## In$_{2}$La$_{2}$PtRh$_{3}$ in P3m1
DFT (r2SCAN) results
unscreened Drude plasma frequency ħω_p: 3.63 eV
minimum unscreened ħω_p over polarizations: 2.73 eV
energy of the lowest-lying plasmon: 11.59 eV
Q$_{LSP}$ (−ε′/ε″) at 633 nm: 0.05
solar absorptance α$_{s}$ (opaque): 41 %
visible transmittance T$_{vis}$ at a film thickness of 10 nm: 25 %

## CuAuSe4 in P21/m
DFT (r2SCAN) results
bulk elastic modulus: 39 GPa

## CaZn2Ga4 in C2/m
DFT (r2SCAN) results
width of the energy range where the principal components of Re ε differ in sign: 0.00 eV
mean interband ε″ (800–2500 nm): 44

## La$_{5}$Se$_{2}$Sn$_{2}$ in Cmce, Mössbauer hyperfine parameters of 119Sn
r2SCAN+rVV10 results
Sn isomer shift relative to CaSnO$_{3}$ or SnO$_{2}$: 1.88 mm/s
tin quadrupole splitting Δ: -1.11 mm/s
tin electric field gradient (V$_{zz}$): 13.1 ×10²¹ V/m²
quadrupole asymmetry parameter for tin: 0.38

## CaInY in P6$_{3}$/mmc
DFT (r2SCAN) results
wavelength of the reflectance dip: 700 nm
dip reflectivity R$_{dip}$: 58 %

## Cu$_{23}$Lu$_{6}$ in Fm$\bar{3}$m
DFT (r2SCAN) results
remark: metallic, and in good metals electrons carry most of the heat
bulk modulus divided by modulus of rigidity: 2.76
longitudinal sound velocity: 4.19 km s⁻¹
v$_{t}$: 2.07 km s⁻¹
v$_{m}$: 2.33 km s⁻¹
Debye temp.: 284 K
minimum lattice thermal conductivity κ$_{min}$: 0.78 W/(m·K)

## orthorhombic MnScInS3 in Pnma
DFT (r2SCAN) results
number of electrons in occupied 3p states per S atom: 4.8
centre of gravity of the occupied S 3p states with respect to the top of the valence band: -3.31 eV

## Ga$_{3}$Ni$_{2}$Y in P6/mmm
DFT (r2SCAN) results
real part of the dielectric function at 633 nm: 1.6
ε$_{2}$ at 633 nm: 19

## BiCa$_{2}$Sb$_{2}$ in Immm
r2SCAN+rVV10 results
N(E$_{F}$) including spin-orbit coupling: 0.41 per eV per atom

## NSe$_{2}$ in P1
r2SCAN+rVV10 results
n-type DOS effective mass: 1.8 m_e
conduction band effective density of states N$_{c}$ at room temperature: 5.9e+19 cm^-3
energy separation between the two lowest conduction bands: 0.20 eV
hole eff. mass: 0.82 m_e
valence-band density-of-states effective mass: 1.2 m_e
effective density of states for holes at room temperature: 3.2e+19 cm^-3

## Pr2SbO5F in P21/c
DFT (r2SCAN) results
formation energy from the elements: -3.1 eV atom⁻¹

## Bi$_{5}$InMg$_{6}$ in P$\bar{1}$
r2SCAN+rVV10 results
d$_{NN}$(Mg–Bi): 2.95 angstrom
d$_{NN}$(Mg–In): 3.00 angstrom

## LaMgB in Cmcm
DFT (r2SCAN) results
volume: 22 Å³ per atom

## K2PbSnTe4 in I-42m
r2SCAN+rVV10 results
n-type DOS effective mass: 0.64 m_e
conduction band effective density of states N$_{c}$ at room temperature: 1.3e+19 cm^-3
energy separation between the two lowest conduction bands: 1.01 eV
hole eff. mass: 0.50 m_e
valence-band density-of-states effective mass: 1.1 m_e
effective density of states for holes at room temperature: 2.7e+19 cm^-3

## CuHfTi in I4mm
DFT (r2SCAN) results
number of electrons in occupied 5d states per Hf atom: 3.2
band center ε_5d − E$_{F}$ of occupied Hf states: -1.83 eV
number of electrons in occupied 3d states per Ti atom: 2.9
band center ε_3d − E$_{F}$ of occupied Ti states: -1.52 eV
number of electrons in occupied 3d states per Cu atom: 9.6
band center ε_3d − E$_{F}$ of occupied Cu states: -3.58 eV

## Ca$_{2}$O$_{9}$Rb$_{2}$Si$_{3}$ in Pc
DFT (r2SCAN) results
elastic stiffness constant C$_{46}$: 3.9 GPa

## AuCa$_{2}$Ge$_{4}$Pt$_{3}$ in P$\bar{4}$m2
DFT (r2SCAN) results
calculated E$_{g}$: 0.0 eV

## NiRhSi in Pnma
DFT (r2SCAN) results
real part of the dielectric function at 633 nm: 5.2
ε$_{2}$ at 633 nm: 22

## Ni3ZnSi5 in C2/c
DFT (r2SCAN) results
mean atoms-in-molecules (AIM) charge on Ni: -0.92 e
mean atoms-in-molecules (AIM) charge on Zn: 0.41 e
mean atoms-in-molecules (AIM) charge on Si: 0.47 e

## O$_{24}$P$_{6}$Sn$_{3}$W in R3
DFT (r2SCAN) results
distance to the convex hull: 5 meV per atom
cohesive energy: 5.37 eV atom⁻¹
ρ: 3.93 g cm⁻³
formation energy per atom including spin-orbit coupling: -2.238 eV atom⁻¹

## Cs$_{4}$Se$_{4}$U in I$\bar{4}$2m
r2SCAN+rVV10 results
formation energy from the elements: -1.4 eV atom⁻¹

## LaMoO$_{4}$Cl (lanthanum chloromolybdate) in P2$_{1}$/c
DFT (r2SCAN) results
c-axis electron effective mass: 1.8 m_e
electron effective mass m$_{e}$* along the b direction: 3.8 m_e

## La2Fe3IrGe4 in P-4m2
DFT (r2SCAN) results
Fermi-level density of states: 0.39 per eV per atom

## LaGeSi in Immm
DFT (r2SCAN) results
calculated E$_{g}$: 0.0 eV